Computed values

Formula	System	Method	Remark	Result
InGaZnO₄ in a low-density amorphous state at 5.53 g/cm³	In atom (neighbours O at 2.12, 2.17, 2.19, 2.24, 2.24 and 2.25 Å; nearest metal In at 3.19 Å; 2.73 Å from the defect) at interstitial H (charge +1; as a hydroxyl; nearest metals In at 2.7 Å, In at 2.7 Å, Ga at 2.9 Å, In at 3.6 Å and Ga at 4.0 Å)	r2SCAN	such values missed their lab check, which had only other elements; a learned potential made the glass; the sign means little, as η is near 1	¹¹⁵In quadrupolar coupling constant C_Q -163 MHz; asymmetry parameter of the nuclear quadrupole interaction 0.92
glassy In₂O₃	In atom (bonded to 6 O at 2.13 to 2.26 Å), defect-free, melt-quenched sample 4	r²SCAN with semicore states	such values missed their lab check, which had only other elements; a learned potential made the glass	¹¹⁵In quadrupolar coupling constant C_Q 123 MHz